Crystal, Case, Functional, Remark, ΔE‡ from the separately adsorbed reactants [eV]
reaction Rh(C2H4)2(Cp)* + O* → Rh(C2H4)2* + cyclo[CH(O)CHCHCHCH]* on Rh(100), -, RPBE//rev-vdW-DF2, "an adsorbate's ring lies on the surface, and has nearly left its metal; the saddle is only one stage's, and another may be higher; DFT didn't follow the whole path", 1.51
ZrI4* + AlI2* → AlI3* + ZrI3* on the Al-terminated D023 ZrAl3(110) surface, -, rev-vdW-DF2, "this method missed its lab check; only an estimate, as no saddle converged; further bonds break past the saddle", 0.47
AlH(CH3)2* + NiCl2* → AlH(CH3)2Cl* + NiCl* on NiAl(100) (Al termination), -, rev-vdW-DF2, this method missed its lab check, 0.33
surface reaction MoCl5(ads) + H(ads) → MoCl4(ads) + HCl(ads) on Mo(321) bearing 10.8 preadsorbed H per nm², 1.11 nm² surface supercell, optB88-vdW//rev-vdW-DF2, "the same calculation in rev-vdW-DF2 missed its lab check on clean surfaces' barriers; it may split as it lands; the barrier may be far too high, as the path may not begin at the reactant's lowest pose; the layer rearranges into a higher form than its reference, and a lower one may exist; the path's real top is probably higher; only an estimate, as no saddle converged", 1.99
MoF5* + Si* → MoF4* + SiF* step on Mo/Si-terminated MoSi2(110) (tetragonal phase), -, r2SCAN+rVV10//rev-vdW-DF2, the same calculation in rev-vdW-DF2 missed its lab check; a much lower path may exist, 1.33
Ni(tmeda)Cl2* + Al(C2H5)2* → Ni(tmeda)Cl* + Al(C2H5)2Cl* on Al-terminated Ni2Al3(10-11), tmeda: tetramethylethylenediamine, r2SCAN+rVV10//rev-vdW-DF2, the same calculation in rev-vdW-DF2 missed its lab check, 0.70
the reaction cyclo[C(CH3)CH(O)CHCHCH]* + O* → cyclo[C(CH3)CH(O)CHCCH]* + OH* on Ir(100), -, r2SCAN+rVV10//rev-vdW-DF2, "the same calculation in rev-vdW-DF2 missed its lab check; the barrier may be too low, as DFT didn't follow the whole path", 1.34
surface reaction Ru(CO)4(ads) + O(ads) → Ru(CO)3(ads) + CO2(ads) on Ru(0001) bearing 5.0 preadsorbed O per nm², 1.59 nm² surface supercell, rev-vdW-DF2, "this method missed its lab check on clean surfaces' barriers; a ligand is bound by another atom than usual; the barrier may be too low, as DFT didn't follow the whole path; DFT didn't follow the whole path", 1.71